First-principles data

ordered Hf0.5Zr0.5O2 (Pc, #7), hydrogen–tungsten defect pair (H_i–W_Hf), overall spin moment 0 μB when the defect charge is +3, 1 μB when it is +2 | r2SCAN (remark: the pair isn't bound at some charges; the host also self-traps holes; such energies were too low in their lab check) | vertical emission energy for radiative hole capture at charge state +2: 1.41 eV | E_opt (vertical), hole photoionization to the valence band from charge +3: 3.17 eV
beta-Ga2O3 (C2/m), K on Ga's site, on the Ga site with 6 O neighbours at a mean 2.00 Å, net spin 1 μB at charge -1 and 0 μB at charge -2 | DD-r²SCAN (remark: one charge is never the lowest (negative U); the host also self-traps holes; such values missed their lab check) | vertical emission energy for radiative hole capture at charge state -2: 1.14 eV | E_opt (vertical), hole photoionization to the valence band from charge -1: 3.76 eV
monoclinic ZrO2, carbon-for-oxygen substitution (C_O), O site, CN = 3 (Zr), d_avg = 2.09 Å, M = 1 μB (q = +3), 2 μB (q = +2) | HISS (remark: it has rearranged away from the named sites; one charge is never the lowest (negative U); the spin is unsure; the host also self-traps holes; such values missed their lab check) | vertical emission energy for radiative hole capture at charge state +2: 1.33 eV
monoclinic HfO2 (P2_1/c, #14), fluorine–calcium defect pair (F_i–Ca_Hf), total magnetic moment 1 μB for q = -2 and 0 μB for q = -3, metastable configuration at q = -2 | r2SCAN (remark: one charge is never the lowest (negative U); such energies were too low in their lab check) | Eem^vert (e⁻ capture, initial q = -2): 1.83 eV
alpha-quartz SiO2 (P3221), C on O's site next to interstitial Cu, net spin 2 μB at charge +1 and 1 μB at charge 0 | HSE06 (remark: the spin is unsure; such energies were too low in their lab check) | Eem^vert (e⁻ capture, initial q = +1): 3.30 eV | Franck-Condon photoionization energy for electron release from charge 0: 5.75 eV | vertical emission energy for radiative hole capture at charge state 0: 2.07 eV | E_opt (vertical), hole photoionization to the valence band from charge +1: 4.52 eV
diamond (C), substitutional niobium impurity (Nb_C), overall spin moment 1 μB when the defect charge is 0, 2 μB when it is -1 | HSE06 (remark: such energies were too low in their lab check) | Eem^vert (e⁻ capture, initial q = 0): 1.56 eV | Franck-Condon photoionization energy for electron release from charge -1: 1.66 eV | vertical emission energy for radiative hole capture at charge state -1: 3.63 eV | E_opt (vertical), hole photoionization to the valence band from charge 0: 3.74 eV